Cs3Ag3As2 [R-3m] | r2SCAN+rVV10 | hull distance: 0.0 meV/atom | cohesive energy: 2.69 eV atom⁻¹ | crystal density: 5.63 g cm⁻³
PbNaF₅ [C2/c] | HSE06 | computed band gap: 4.89 eV
Ni7GeSi2 [I4/mmm] | r2SCAN | reflectivity (450 nm): 51 % | reflectivity (550 nm): 58 % | reflectivity (633 nm): 64 % | reflectivity (650 nm): 65 %
Ag₂Mg₅La₃ [P4/mbm] | r2SCAN | Fermi-level DOS projected onto La 5d orbitals (per eV per La atom): 1.34 | Fermi-level DOS projected onto La 4f orbitals (per eV per La atom): 0.095 | Fermi-level DOS projected onto Ag 4d orbitals (per eV per Ag atom): 0.035
GaPdCoHf [F4̄3m] | r2SCAN | Co–Ga nearest-neighbor distance: 2.70 Å | Hf–Co nearest-neighbor distance: 2.70 Å | Hf–Pd nearest-neighbor distance: 2.70 Å
TiVC2 [P63/mmc] | r2SCAN | reflectivity (450 nm): 44 % | reflectivity (550 nm): 54 % | reflectivity (633 nm): 59 % | reflectivity (650 nm): 59 %
Co₂NbTi [P4/mmm] | r2SCAN | modulus of the niobium nuclear quadrupole coupling e²Qq/h: 9.95 MHz | frequency of the uppermost Nb NQR line: 1.66 MHz | Vzz(Co): -0.46 ×10²¹ V/m² | asymmetry parameter of the electric field gradient at Co: 0.00 | modulus of the cobalt nuclear quadrupole coupling e²Qq/h: 4.70 MHz | frequency of the uppermost Co NQR line: 1.01 MHz
Mo₃YB₇ [Pnma] | r2SCAN | computed band gap: 0.00 eV
Y₃Te₂Se₂ [C2/m] | r2SCAN+rVV10 (remark: metallic, and in good metals electrons carry most of the heat) | ratio of bulk to shear moduli (K/G): 1.63 | longitudinal sound velocity vL: 4.08 km/s | transverse wave speed cT: 2.37 km/s | mean sound velocity vm: 2.63 km/s | Debye temp.: 254 K | theoretical minimum κL: 0.52 W/mK
C₁₀H₁₂O₈ [P1̄] | HSE06 | computed direct band gap: 4.55 eV | computed band gap with SOC: 4.55 eV
YLuO₃ [Pnma] | r2SCAN shifted to the HSE06 gap | refractive index n (λ → ∞): 1.97 | high-frequency dielectric constant ε∞: 3.89 | refractive index at 589 nm: 2.00 | optical anisotropy Δn in the long-wavelength limit: 0.049 | birefringence at a wavelength of 589 nm: 0.052 | Abbe number: 46
SrPt3Ge [I4mm] | r2SCAN | Fermi-level DOS projected onto Sr 4d orbitals (per eV per Sr atom): 0.19 | Fermi-level DOS projected onto Pt 5d orbitals (per eV per Pt atom): 0.17 | Fermi-level DOS projected onto Ge 4s orbitals (per eV per Ge atom): 0.032 | Fermi-level DOS projected onto Ge 4p orbitals (per eV per Ge atom): 0.37
Pb₂KRbF₆ [Amm2] | r2SCAN | hull distance: 35 meV/atom | cohesive energy: 3.93 eV atom⁻¹ | crystal density: 5.25 g cm⁻³ | DFT+SOC formation energy: -2.607 eV atom⁻¹
ZnSnP4O12 [C2/c] | r2SCAN | P–O nearest-neighbor distance: 1.47 Å | Zn–O nearest-neighbor distance: 2.00 Å | Sn–O nearest-neighbor distance: 2.35 Å
MgPSeS2 [C2/m] | r2SCAN+rVV10 | elastic modulus c44: 5.3 GPa | elastic modulus c55: 6.9 GPa | elastic modulus c66: 36.7 GPa | elastic modulus c15: 0.2 GPa | elastic modulus c25: -0.8 GPa | elastic modulus c35: -1.0 GPa
Pb₂Mg₂NaCs₃ [Pm] | r2SCAN | energy separation between the two highest valence bands: 0.15 eV